Simulation summary

Cs2NbBr5Cl (space group I4mm) by r2SCAN+rVV10 shifted to the HSE06 gap → static refractive index n(0) 1.93, high-frequency relative permittivity 3.73, 589 nm refractive index 2.01, birefringence in the long-wavelength limit 0.034, Δn at 589 nm 0.043, direct optical absorption onset E_onset at 1 μm⁻¹ 1.75 eV
orthorhombic Mg5AuIn2 (space group Pbam) by r2SCAN → E_form -0.25 eV atom⁻¹
Ta2Mn3Fe (space group R-3m) by r2SCAN → volume 13.6 Å³/atom
Zr4PtAg (space group P4/mmm) by r2SCAN → density of states at the Fermi energy including spin-orbit interaction 0.49 per eV per atom
rhombohedral SrCa2Ag2Sn2 (space group R-3m) by r2SCAN (remark: metallic, and in good metals electrons carry most of the heat) → Pugh ratio (K/G) 1.50, v_l 3.83 km/s, S-wave velocity V_S 2.28 km/s, mean sound velocity v_m 2.52 km/s, T_D 245 K, minimum lattice thermal conductivity 0.50 W/(m K)
Co2O3F (space group Cmcm) by r2SCAN+U → Co–O nearest-neighbor distance 1.77 Å, Co–F nearest-neighbor distance 1.90 Å
Ca2LaAu3 (space group P4/mmm) by r2SCAN → Ca–Au nearest-neighbor distance 3.14 Å, La–Au nearest-neighbor distance 3.21 Å
tetragonal Zr4RhZn (space group I422) by r2SCAN → Rh–Zn nearest-neighbor distance 2.65 Å, Zr–Rh nearest-neighbor distance 2.84 Å
triclinic Na2Cu5Si4O14 (space group P-1) by r2SCAN+U → Cu 3d PDOS per atom integrated over occupied states 9.2, VBM-referenced center of mass of the occupied Cu 3d partial DOS -3.26 eV, Si 3p PDOS per atom integrated over occupied states 0.9, VBM-referenced center of mass of the occupied Si 3p partial DOS -4.49 eV, O 2p PDOS per atom integrated over occupied states 5.2, VBM-referenced center of mass of the occupied O 2p partial DOS -2.95 eV
hexagonal Ti10Ge3Sb3 (space group P-62m) by r2SCAN → Sb 5s PDOS per atom integrated over occupied states 1.5, E_F-referenced center of mass of the occupied Sb 5s partial DOS -10.70 eV, Sb 5p PDOS per atom integrated over occupied states 3.7, E_F-referenced center of mass of the occupied Sb 5p partial DOS -4.08 eV
Ba2Cu2ZrSe5 (space group C2/m) by r2SCAN+rVV10 → avg. Bader charge (Ba) 1.43 e, avg. Bader charge (Cu) 0.35 e, avg. Bader charge (Zr) 2.01 e, avg. Bader charge (Se) -1.12 e
Ag2AuGaF6 (space group C2/m) by r2SCAN → Pugh ratio (K/G) 3.17, v_l 3.35 km/s, S-wave velocity V_S 1.58 km/s, mean sound velocity v_m 1.77 km/s, T_D 219 K, minimum lattice thermal conductivity 0.62 W/(m K)
MgMn2Sb4O12 (space group P1) by r2SCAN+U → volume 13.1 Å³/atom
K4O(NO2)2 (space group Ccce) by r2SCAN shifted to the HSE06 gap → n (E ∥ a, λ = 589 nm) 1.51, refractive index at 589 nm for light polarized along b 1.45, refractive index along the c axis at 589 nm 1.48
trigonal K3NaCr2Cl9 (space group P-3m1) by r2SCAN+U+rVV10 shifted to the HSE06 gap → computed E_onset − E_g 0.02 eV, direct optical absorption onset E_onset at 10 μm⁻¹ 0.68 eV, direct contribution to the absorption coefficient at 589 nm 2.4 per μm, ideal solar cell efficiency for a 0.5 μm thick absorber with direct absorption only 14.0 %
rhombohedral GdAlO3 (space group R-3c) by r2SCAN → first-order pressure coefficient of the electronic gap 13.2 meV/GPa, computed change in band gap per unit volumetric strain -2.77 eV, computed a_V (lowest direct gap) -3.01 eV, d ln μ/d ln V of the magnetic moment μ 0.02, modulus of hydrostatic compression 210 GPa; vs experimental value: GdAlO3 (perovskite, Pnma): bulk modulus 203 GPa (adiabatic aggregate value)